Calculated properties

formula	symmetry	system	theory	remark	result
HfPt₂S₃Se₃	P3m1	neutral S vacancy (V_S) (site 1 of 3), 36-atom cell	r2SCAN+D3(BJ)	-	mean outward shift of the defect site's first shell of neighbours 0.021 Å; largest shift of a host atom 0.052 Å
BaCuSi	P2₁3	-	OFR2	-	density of states within about 0.4 eV of the Fermi level 0.560 states/eV per atom
IrGa₂	P6̄2m	-	HSE06	doubtful: it includes the strain energy of another functional's geometry	energy of formation -0.5 eV per atom
calcium wolframate (CaWO₄)	C2/c	Zn-on-W substitution (Zn_W), 1 in 4	r2SCAN	-	net spin moment of the cell 4 μB; largest spin moment on one atom 0.799 μB